Simulation summary

| formula | system | method | remark | peak cross-section of the O K-edge absorption (1st of 3 peaks) [Mb] | peak cross-section of the O K-edge absorption (2nd of 3 peaks) [Mb] | peak cross-section of the O K-edge absorption (3rd of 3 peaks) [Mb] |
|---|---|---|---|---|---|---|
| a-InGaZnO4 | O atom (of a hydroxyl; neighbours In at 2.14 Å (which has 6 O), Zn at 2.21 Å (6 O); H at 0.981 Å; 0.98 Å from the defect) at interstitial H (charge +1; as a hydroxyl; nearest metals Zn at 2.5 Å, Zn at 2.5 Å, In at 2.6 Å, In at 2.8 Å and In at 3.1 Å), 1 eV broadening, energy scale calibrated to ZnO's measured peak | r2SCAN with a full core hole | not checked against measurements; a learned potential made the glass; includes a lasting rearrangement of the glass | 0.56 | 0.90 | 1.31 |